Crystal, Space group, System, Theory, Remark, Result
Ag1 Bi1 O1 Te1, P4/nmm, +1.5% shear strain between [001] and [110], SevenNet-l3i5 (machine-learned potential), -, lowest optical phonon frequency at Γ (imaginary shown as negative) 20.50 cm^-1
Cs1 Er1 S2, R-3m, -, HSE06 hybrid DFT, -, computed band gap 2.99 eV
Cs1 F6 Ge1 Li1, P312, -, optB88-vdW, doubtful, directionally averaged hole effective mass (harmonic mean) 3.294 m_0
Pb1 S1 Se2 Te1 Zn3, Cm, -, HSE06 hybrid DFT, -, heat of formation -0.64 eV atom⁻¹
LaAl2Sb, P4/mmm, -, MS-B86bl, doubtful: it includes the strain energy of another functional's geometry, heat of formation -0.47 eV atom⁻¹
Cd2SrWO6, C2/m, -, DFT (PBEsol), -, average volume per atom 13.7 Å³/atom
Na2H2ClF3, Pm, -, r²SCAN+D3(BJ)-ATM, -, electron band mass 0.54 m_0
L12 Pt3In, -, +1.5% uniaxial strain along [111], PET-OMAD-S (machine-learned potential), without LO-TO splitting, highest-frequency Γ mode without LO–TO splitting 184 cm^-1
Ag1 O3 Ta1, C2/m, +0.8% biaxial strain in the (010) plane, r2SCAN meta-GGA, without LO-TO splitting, highest-frequency Γ mode without LO–TO splitting 921 cm^-1
P2 Sc3 Se1, Immm, on the lattice of Sc3As2Se, MACE-MPA-0 (machine-learned potential), -, lowest optical phonon frequency at Γ (imaginary shown as negative) 106.5 cm^-1
ordered Sn0.375Si0.125Ge0.5, Pm, -, HSE06 hybrid DFT, -, average volume per atom 26.8 Å³/atom
ScCuNiSn, F-43m, -, HSE06 hybrid DFT, -, bulk elastic modulus 122 GPa